Task: estimate the HSE06 on r²SCAN geometries result for an O atom (bonded to 2 In and 1 Ga; 1.66 Å from the defect) at interstitial H (charge -1; as a hydroxyl; nearest metals Ga at 2.4 Å, In at 2.6 Å, In at 2.6 Å, In at 2.6 Å and In at 2.9 Å) in amorphous In-Ga-Zn oxide (In:Ga:Zn = 2:2:1) (remark: such values missed their lab check; a learned potential made the glass; it may ionize in a larger cell; metals trap two of the electrons, and in HSE06 such forms are almost never as stable as charge +1).
Answer: C_Q(¹⁷O) 4.50 MHz